Calculated properties

* HfRhAu$_{2}$ [Pmmn]: r2SCAN meta-GGA average interband contribution to Im(ε) in the 800–2500 nm range 25
* IrPdGa2 [P4/mmm]: r2SCAN meta-GGA density of states at the Fermi level with spin-orbit coupling 0.28 per eV per atom
* C12H22N4 [P-1]: r2SCAN+rVV10 average Bader charge of C 0.27 e, average Bader charge of H 0.05 e, average Bader charge of N -1.10 e
* ordered Hf$_{4.5}$Ti$_{0.5}$In [P4/mmm]: r2SCAN meta-GGA indium 5p occupation number per atom 2.5, barycentre of the filled part of the In 5p band referenced to the Fermi energy -2.70 eV
* V$_{12}$CuGa$_{3}$ [Pmmm]: r2SCAN meta-GGA ρλ along the worst axis 23.4 ×10⁻¹⁶ Ω m²
* AgMgVO$_{4}$ [I$\bar{4}$]: HSE06 hybrid DFT calculated direct band gap 4.18 eV, calculated fundamental gap including spin–orbit effects 4.07 eV
* BP$_{4}$S$_{3}$Br$_{3}$ [P2$_{1}$/m]: r2SCAN+rVV10 incompressibility 13 GPa
* BaCu$_{2}$As$_{4}$ [Fddd]: r2SCAN meta-GGA Ba 5d partial density of states at the Fermi level per eV per Ba atom 0.16, Cu 3d partial density of states at the Fermi level per eV per Cu atom 0.11, As 4s partial density of states at the Fermi level per eV per As atom 0.028, As 4p partial density of states at the Fermi level per eV per As atom 0.27
* Ca2AuO2Cl [R-3m]: HSE06 hybrid DFT calculated bandgap 4.0 eV
* YCu$_{4}$Ge$_{2}$ [Cmmm]: r2SCAN meta-GGA heat of formation -0.3 eV/atom
* ordered InI$_{0.8}$Cl$_{0.2}$ [I4]: r2SCAN+rVV10 first-neighbor distance r(In–Cl) 2.71 Å, first-neighbor distance r(In–I) 3.33 Å
* V2CrAl [P4/mmm]: r2SCAN meta-GGA ρλ along the worst axis 259 ×10⁻¹⁶ Ω m²
* Cu$_{4}$MgGa$_{2}$Al$_{2}$O$_{4}$(AsO$_{4}$)$_{4}$ [P1]: r2SCAN+U ω$_{p}$ 0.18 eV, Fermi-surface rms average of v$_{F}$ 0.20 ×10⁵ m/s, ρ$_{0}$ × λ 348 ×10⁻¹⁶ Ω m², lowest plasma frequency ω$_{p}$ 0.12 eV, largest principal plasma frequency 0.24 eV, product of resistivity and electron mean free path along the most favourable axis 209 ×10⁻¹⁶ Ω m²
* MoCrIr$_{2}$ [Pmm2]: r2SCAN meta-GGA density of states at the Fermi level with spin-orbit coupling 0.57 per eV per atom
* Cu$_{2}$ScSe$_{3}$ [C2/m]: HSE06 hybrid DFT calculated bandgap 0.0 eV
* CoMn2O6 [C2/m]: r2SCAN+U+rVV10 cobalt 3d occupation number per atom 6.9, Co 3d-band center vs. VBM (occupied states) -3.72 eV, manganese 3d occupation number per atom 4.8, Mn 3d-band center vs. VBM (occupied states) -3.91 eV, oxygen 2p occupation number per atom 4.8, O 2p-band center vs. VBM (occupied states) -2.99 eV
* Mg$_{3}$Co$_{2}$Ga$_{7}$ [C2/c]: r2SCAN meta-GGA average volume of magnesium atoms by Bader partitioning 6.4 Å^3, average volume of cobalt atoms by Bader partitioning 17.5 Å^3, average volume of gallium atoms by Bader partitioning 20.1 Å^3
* Li$_{2}$PbCdO$_{4}$ [I$\bar{4}$2m]: r2SCAN meta-GGA E$_{hull}$ 42 meV per atom, cohesive energy of the solid 3.76 eV/atom, ρ 6.55 g/cm^3, ΔE$_{f}$ with SOC -1.434 eV/atom
* Sc$_{2}$NiRhAl$_{4}$ [Amm2]: r2SCAN meta-GGA CIELAB lightness L* 77, redness (a*) 1, CIELAB b* 3, CIE 1976 a,b chroma 3
* YScTa2Ge2 [P4mm]: r2SCAN meta-GGA logarithmic volume derivative of the magnetic moment 0.39, bulk modulus under hydrostatic loading 117 GPa
* MnCo2Ga4 [P4/mmm]: r2SCAN meta-GGA net magnetization 0.0 μ_B/atom
* tantalum dioxide (TaO$_{2}$) [P2$_{1}$/c]: r2SCAN meta-GGA second-order elastic constant C$_{44}$ 118 GPa, second-order elastic constant C$_{55}$ 96.9 GPa, second-order elastic constant C$_{66}$ 99.0 GPa, second-order elastic constant C$_{15}$ 38.1 GPa, second-order elastic constant C$_{25}$ 0.7 GPa, second-order elastic constant C$_{35}$ 26.7 GPa
* La$_{2}$CoIr$_{3}$Ge$_{4}$ [P$\bar{4}$m2]: r2SCAN meta-GGA average volume per atom 19 Å3/atom
* La$_{4}$IrCu$_{3}$ [Pmm2]: r2SCAN meta-GGA lanthanum 5d occupation number per atom 2.3, barycentre of the filled part of the La 5d band referenced to the Fermi energy -1.96 eV, lanthanum 4f occupation number per atom 0.2, barycentre of the filled part of the La 4f band referenced to the Fermi energy -1.80 eV, iridium 5d occupation number per atom 8.0, barycentre of the filled part of the Ir 5d band referenced to the Fermi energy -2.48 eV